DFT results

formula; symmetry; case; method; theoretical band gap Eg [eV]; experiment
NbScSe₄; P6̄m2, no. 187; biaxially strained by -1.2% in the (0001) plane; optB86b-vdW; 0.0; -
ordered W₀.₂₅Mo₀.₇₅Te₂; Pmm2, no. 25; +2% [100] uniaxial strain; LDA; 0.7; -
Sn2SiGeSe8; P-1; -; GGA-PBEsol; 0.0; -
ordered Cd₀.₇₅Hg₀.₂₅Te; P4̄3m, no. 215; -; LDA; 0.2; Cd0.75Hg0.25Te (alloy, F-43m): optical gap = 1.03 eV (film, electrodeposited, annealed at 300 C, optical absorption)